First-principles data

V8W5 intermetallic (#166), neutral vacancy on the tungsten sublattice (15-fold site), 52-site supercell, μ_V at the V-rich limit by DFT-HSE06 (remark: doubtful: it includes the strain energy of another functional's geometry) -> defect formation enthalpy ΔHf 5.75 eV
Sc4P3N (#221) by DFT-r2SCAN -> bulk modulus 113 GPa
TlSO2F (P21/m) by DFT-PBEsol -> directionally averaged hole effective mass (harmonic mean) 1.796 m_e
PbFCl-type lanthanum sulfofluoride by DFT-PBEsol -> unit cell dimension a 4.001 angstrom, unit-cell parameter c 6.899 angstrom, mass density 5.711 g cm⁻³, average nearest-neighbor distance ⟨dNN⟩ 2.668 angstrom, mean separation ⟨d⟩ between lanthanum and its 4 closest neighbors 2.555 angstrom; vs measured: a = 4.02, c = 6.99 Å (PbClF type), density = 5.581 g/cm³ (tetragonal PbFCl type, X-ray density)
MgHg3Te4 (R3m) by PBEsol+D3(BJ) -> calculated electronic band gap 0.00 eV
Li2SeI6 (R-3), sheet, 1 layer by HSE06+BSE -> EB of the lowest-lying direct exciton 1.228 eV, lowest optically allowed excitonic transition energy 1.452 eV
RuFeCa2Ba4Se12 (#12) by DFT-r2SCAN (remark: doubtful: it includes the strain energy of another functional's geometry) -> ΔHf -1.35 eV per atom
CrAgCuCs2Te4 (#8) by DFT-HSE06 -> volume 31.8 Å³/atom